DFT results

Q: What does r2SCAN+rVV10 give for amorphous Si$_{0.63}$Y$_{0.25}$Al$_{0.12}$O$_{1.81}$ (remark: a learned potential made the glass)?
A: The Cahill-Pohl minimum thermal conductivity at 300 K is 1.0 W/(m K), the Cahill-Pohl minimum thermal conductivity at high temperature is 1.2 W/(m K), the longitudinal speed of sound is 5.58 km/s and the transverse speed of sound is 3.21 km/s.

Q: What does r²SCAN give for interstitial hydrogen in amorphous tin-oxygen (33.3 at.% Sn and 66.7 at.% O) (average over sites, Fermi level at the valence band maximum, referenced to the H$_2$ molecule) (remark: the same calculation in HSE06 failed its lab check; a learned potential made the glass)?
A: The formation energy (charge +1) is -2.75 eV.

Task: estimate the HSE result for electrons trapped by the film itself in amorphous La2Hf2O7 (remark: this method missed its lab check; a learned potential made the glass).
Answer: standard deviation over sites of the vertical level above valence band (charge -1 to 0) 0.20 eV and standard deviation over sites of the vertical level above valence band (charge -2 to -1) 0.24 eV

Task: estimate the r2SCAN+rVV10 result for amorphous Si$_{0.37}$B$_{0.33}$Al$_{0.3}$O$_{1.69}$ (remark: a learned potential made the glass).
Answer: Cahill-Pohl minimum thermal conductivity at 300 K 1.0 W/(m K), Cahill-Pohl minimum thermal conductivity at high temperature 1.2 W/(m K), longitudinal speed of sound 5.47 km/s and transverse speed of sound 3.17 km/s

Q: What does HSE give for amorphous silicon aluminum scandium oxynitride (Si$_{0.84}$Al$_{0.1}$Sc$_{0.06}$O$_{1.672}$N$_{0.165}$) (remark: a learned potential made the glass)?
A: The computed gap with tail states is 5.148 eV.

Q: What does r2SCAN+rVV10 give for amorphous Hf95Nb5 oxide (remark: a learned potential made the glass)?
A: The harmonic heat capacity (500 K) is 0.326 J/(g K) and the harmonic heat capacity (600 K) is 0.337 J/(g K).

Task: estimate the r2SCAN+rVV10 result for amorphous silicon yttrium oxynitride (Si$_{0.72}$Y$_{0.28}$O$_{1.284}$N$_{0.384}$) (remark: a learned potential made the glass; this method failed its lab check; its conductivities tend to be low).
Answer: Allen-Feldman thermal conductivity (100 K) 0.392 W/(m K), Allen-Feldman thermal conductivity (150 K) 0.548 W/(m K), Allen-Feldman thermal conductivity (200 K) 0.659 W/(m K), Allen-Feldman thermal conductivity (250 K) 0.740 W/(m K), Allen-Feldman thermal conductivity (400 K) 0.885 W/(m K) and Allen-Feldman thermal conductivity (500 K) 0.937 W/(m K)

Q: What does HSE give for a lead-on-silicon substitution in amorphous silicon-oxygen (33.3 at.% Si and 66.7 at.% O) (site average) (remark: this method failed its lab check; a learned potential made the glass; HSE06 spreads holes too much in silica)?
A: The effective correlation energy U (charge -1) is 0.67 eV.

Q: What does r2SCAN with HSE06's shift give for amorphous Te$_{0.49}$Si$_{0.31}$Ge$_{0.2}$ (remark: a learned potential made the glass; this method failed a lab check: Tauc gap, between like materials)?
A: The computed Tauc gap is 0.891 eV.

Q: What does r2SCAN+rVV10 give for amorphous Hf$_{0.54}$Si$_{0.36}$Al$_{0.1}$O$_{1.95}$ (remark: a learned potential made the glass; this method failed its lab check; its conductivities tend to be low)?
A: The Allen-Feldman thermal conductivity (100 K) is 0.331 W/(m K), the Allen-Feldman thermal conductivity (150 K) is 0.456 W/(m K), the Allen-Feldman thermal conductivity (200 K) is 0.549 W/(m K), the Allen-Feldman thermal conductivity (250 K) is 0.620 W/(m K), the Allen-Feldman thermal conductivity (400 K) is 0.743 W/(m K) and the Allen-Feldman thermal conductivity (500 K) is 0.786 W/(m K).

Task: estimate the r2SCAN+rVV10 result for amorphous Al54Ba25Si16Zr5 oxide (remark: a learned potential made the glass; this method failed its lab check; its conductivities tend to be low).
Answer: Allen-Feldman thermal conductivity at 300 K 0.682 W/(m K) and thermal diffusivity at 300 K 0.351 mm²/s

Task: estimate the r²SCAN result for amorphous Ni$_{0.69}$Co$_{0.25}$P$_{0.06}$ (remark: a learned potential made the glass; some cells are partly ordered).
Answer: density 8.73 g/cm³